First-principles data

transition-state theory on r2SCAN+rVV10 run on clean Ru(0001) surface, reaction AlMe3 → C3H8Al* + H* (by C-H scission; AlMe3 = trimethylaluminium) at a full inhibitor layer of (dimethylamino)trimethylsilane (bound by SiMe3(NMe2) → SiC5H14N* + ½ H2; 1.9 per nm²), 1.57 nm² slab cell, gas phase at 10 Pa (remark: not checked against measurements; from a constrained structure, not a true saddle; the inhibitors move aside, over an unknown barrier; the top may be a constrained point on the way into the layer; with estimated vibrations) finished: log10 of the frequency factor for reaction of the adsorbed molecule in s⁻¹ at 250 °C = 14.7, log10 of the forward rate constant from the adsorbed state (s⁻¹) at 250 °C = 6.7
transition-state theory on r2SCAN+rVV10 run on clean W(110) surface, reaction MoOCl4 → MoOCl3* + Cl* at a full inhibitor layer of acetylacetone (enol) (bound by Hacac → C5H7O2* + ½ H2; 2.7 per nm²), less one molecule per cell,, 1.48 nm² slab cell, gas phase at 10 Pa (remark: not checked against measurements; with estimated vibrations) finished: log10 of the frequency factor for reaction of the adsorbed molecule in s⁻¹ at 400 °C = 13.2, log10 of the forward rate constant from the adsorbed state (s⁻¹) at 400 °C = 5.7
transition-state theory on r2SCAN+rVV10 run on amorphous HfO₂ surface bearing 6.7 OH groups per nm², reaction O-H* + Ru(tmm)(CO)3 → O-Ru(CO)3(tmm·H)* (Ru(tmm)(CO)3 = tricarbonyl(trimethylenemethane)ruthenium) at a full inhibitor layer of acetylacetone (enol) (bound by Hacac + OH* → C5H7O2* + H2O; 3.3 per nm²), less one molecule per cell,, 1.19 nm² slab cell, gas phase at 10 Pa (remark: not checked against measurements; a higher saddle may lie on the way; an unconfirmed saddle; one patch of a glass that a learned potential made; with estimated vibrations) finished: log10 of the frequency factor for reaction of the adsorbed molecule in s⁻¹ at 250 °C = 11.9, log10 of the forward rate constant from the adsorbed state (s⁻¹) at 250 °C = -4.8
transition-state theory on r2SCAN+rVV10 run on amorphous Al₂O₃ surface bearing 7.2 OH groups per nm², reaction Si(nBu)(OH)3 → C4H11O3Si* + H* (by O-H scission; Si(nBu)(OH)3 = butyltrihydroxysilane), 1.11 nm² slab cell, gas phase at 10 Pa (remark: this method missed its lab check on sticking probabilities; crowded by its periodic images; one patch of a glass that a learned potential made; the slab has a lower form) finished: log10 of the frequency factor for reaction of the adsorbed molecule in s⁻¹ at 250 °C = 13.8, log10 of the forward rate constant from the adsorbed state (s⁻¹) at 250 °C = 8.8
transition-state theory on r2SCAN+rVV10 run on methylated a-SiO₂ (SiOCH model) with 2.8 Si-CH₃ and 1.4 OH per nm², reaction [C2H3O2]* + Ru(dmbd)(CO)3 → [C2H3O2]Ru(dmbd)(CO)2* + CO (Ru(dmbd)(CO)3 = tricarbonyl(2,3-dimethylbutadiene)ruthenium) at a full inhibitor layer of acetic acid (bound by AcOH + OH* → C2H3O2* + H2O; 0.7 per nm²), 1.45 nm² slab cell, gas phase at 10 Pa (remark: not checked against measurements; from a constrained structure, not a true saddle; one patch of a glass that a learned potential made; the slab may have a lower form; with estimated vibrations) finished: log10 of the frequency factor for reaction of the adsorbed molecule in s⁻¹ at 250 °C = 11.9, log10 of the forward rate constant from the adsorbed state (s⁻¹) at 250 °C = -6.2
transition-state theory on r2SCAN+rVV10 run on TiN(100) (clean surface), reaction [C6H6N]* + Zr(NMe2)4 → NMe2* + [C6H6N]Zr(NMe2)3 (Zr(NMe2)4 = tetrakis(dimethylamido)zirconium) at a full inhibitor layer of aniline (bound by aniline → C6H6N* + ½ H2; 4.5 per nm²), 1.78 nm² slab cell, gas phase at 10 Pa (remark: not checked against measurements; from a constrained structure, not a true saddle; its electronic state is in doubt; with estimated vibrations) finished: log10 of the frequency factor for reaction of the adsorbed molecule in s⁻¹ at 250 °C = 7.4, log10 of the forward rate constant from the adsorbed state (s⁻¹) at 250 °C = -30.2
transition-state theory on r2SCAN+rVV10 run on bare Mo(110), reaction Mo(CO)6 → Mo(CO)5* + CO* at a full inhibitor layer of HCOOH (bound by HCOOH → CHO2* + ½ H2; 7.2 per nm²), less one molecule per cell,, 1.54 nm² cell, gas at 10 Pa (remark: not checked against measurements; from a constrained structure, not a true saddle; the inhibitors move aside, over an unknown barrier; the top may be a constrained point on the way into the layer; with estimated vibrations) finished: log10 of the frequency factor for reaction of the adsorbed molecule in s⁻¹ at 250 °C = 13.1, log10 of the forward rate constant from the adsorbed state (s⁻¹) at 250 °C = -4.2
transition-state theory on r2SCAN+rVV10 run on a-Si₃N₄ with 4.3 NH₂/nm² and 4.3 NH/nm², reaction N-[C2H6ClSi]* + HfCl4 → N-HfCl3* + [C2H6ClSi]Cl at a full inhibitor layer of dichlorodimethylsilane (bound by SiMe2Cl2 + H* → SiC2H6Cl* + HCl; 2.6 per nm²), less one molecule per cell,, 1.16 nm² slab cell, gas phase at 10 Pa (remark: not checked against measurements; an unconfirmed saddle; its edge-sharing tetrahedra may be unusually reactive; one patch of a glass that a learned potential made; the slab has a lower form; with estimated vibrations) finished: log10 of the frequency factor for reaction of the adsorbed molecule in s⁻¹ at 250 °C = 13.1, log10 of the forward rate constant from the adsorbed state (s⁻¹) at 250 °C = -20.9
transition-state theory on r2SCAN+rVV10 run on Cu₂O(100) with a bridging OH density of 5.6 nm⁻², as a model of the native oxide on Cu, reaction Mo(MeCp)(CO)2(NO) → Mo(MeCp)(CO)(NO)* + CO (Mo(MeCp)(CO)2(NO) = dicarbonyl(methylcyclopentadienyl)(nitrosyl)molybdenum), 1.43 nm² slab cell, gas phase at 10 Pa (remark: this method missed its lab check on sticking probabilities; with estimated vibrations) finished: log10 of the frequency factor for reaction of the adsorbed molecule in s⁻¹ at 250 °C = 12.2, log10 of the forward rate constant from the adsorbed state (s⁻¹) at 250 °C = -0.8